Computed values

Within r²SCAN+rVV10//rev-vdW-DF2, HCOOH adsorbed on Ru(10-15) precovered with 1.8 (Cp) per nm² (1.69 nm² cell) (remark: the same calculation in rev-vdW-DF2 missed its lab check on clean surfaces; an adsorbed state may be short-lived; the clean surface's cell may differ in width) is found to have a ΔΔE_ads vs. clean surface (positive = weaker binding) of 0.17 eV.